Calculated properties

VNbO$_4$ [No. 65], (010)-layered antiferromagnetic order / r²SCAN / electronic density of states near the Fermi level (within about 0.4 eV): 0.444 states/eV per atom / largest local magnetic moment (spin contribution): 1.319 Bohr magnetons
ZrSSe [P3m1] / SevenNet-0+D3(BJ) (machine-learned potential) / volume per atom: 23 Å³/atom
delta-FeSe, under biaxial strain of +0.75% in the (0001) plane / GGA-PBE / lattice parameter a: 3.856 Å / cell length c: 4.999 Å / calculated density: 6.957 g/cm^3 / mean NN distance: 2.526 Å / shortest Fe nearest-neighbour distance: 2.499 Å / maximum first-shell Fe–neighbour separation r$_{max}$: 2.553 Å; vs observed: unstrained FeSe (NiAs type, P63/mmc): a = 3.617, c = 5.88 Å; unstrained FeSe (hexagonal, P63/mmc): density 6.7 g/cm³ (298 K)
LiMnPO$_4$ [No. 82] / PW91 / calculated band gap E$_g$: 2.8 eV
HfZr2S6 [P-3m1] / optB88-vdW / directional harmonic mean hole mass ⟨1/m$_h$*⟩⁻¹: 0.781 m0
Ga4Te2SeS [P3m1] / PBE+D3(BJ) / ΔE$_f$: -0.4 eV per atom
HfSSe, 2D form / PET-OMat-S (machine-learned potential) / average in-plane Young's modulus of the sheet: 69.06 N/m
Hf3SnS8 [I-42m] / PET-OMAD-S (machine-learned potential) / volume per atom: 20 Å³/atom
GaNO$_4$ [No. 82] / LDA (remark: without LO-TO splitting) / ω$_{max}$(Γ): 936 1/cm
CoPt$_2$NiSi$_4$ [No. 6] / r²SCAN / calculated density: 9.626 g/cm^3 / mean NN distance: 2.319 Å / lattice parameter a: 5.278 Å / cell length b: 3.455 Å / cell length c: 5.866 Å / conventional unit cell angle β: 90.51 degrees
In$_2$B$_3$N$_3$As$_2$ [No. 160] / r2SCAN+rVV10 (remark: doubtful) / electronic density of states near the Fermi level (within about 0.2 eV): 0.139 states/eV per atom
ordered Sn$_{0.75}$Si$_{0.25}$O$_2$ [No. 3], ε_[100] = +3%, uniaxial / rigid-ion Morse (force field) / energy difference ΔE with respect to the unstrained lattice: 7.290 meV atom⁻¹ / uniaxial stress (tension positive): 7.245 GPa